r2SCAN meta-GGA predicts that an intermetallic MnAl₃(112) slab (No. 139) has a surface formation energy of 0.91 J m-2.